Q: What does r2SCAN give for NaCa<sub>2</sub>ScO<sub>4</sub> [Fmm2, orthorhombic]?
A: The mean atomic volume is 13 Å³/atom.

Q: What does r2SCAN give for Y<sub>3</sub>Ni<sub>4</sub>Ga<sub>7</sub> [Immm, orthorhombic]?
A: The mean atomic volume is 17 Å³/atom.

Q: What does r2SCAN give for CaCdAsH [P3m1, trigonal]?
A: The mean atomic volume is 20 Å³/atom.

Task: estimate the BEEF-vdW result for Sr<sub>2</sub>ZnMoN<sub>4</sub> [P2<sub>1</sub>/m, monoclinic].
Answer: mean atomic volume 15 Å³/atom